Calculated properties

Compound  Symmetry  System  Theory  Remark  Energy of substitution [eV]
Sn2Ge3C  P3m1  B substituting for C, 1 in 4  PET-MAD-S 1.6 (machine-learned potential)  -  -1.3
α-PbO2-type TiO₂  -  substitutional lead on the titanium site, 1 in 8  mBEEF  doubtful: it includes the strain energy of another functional's geometry  7.6